r2SCAN+rVV10 predicts that the Fd-3m ZrMo2(110)/Fm-3m CsH(110) interface has a smallest cross-interface atomic separation of 2.00 Å and a dipole potential step across the interface of 3.11 eV.
r2SCAN+rVV10 predicts that the P42/mnm ZnF2(100)/P-4m2 Ga2AsP(100) [zincblende (110)] interface has an interface separation energy of 1.00 J m⁻², a smallest cross-interface atomic separation of 1.90 Å and a dipole potential step across the interface of 0.97 eV.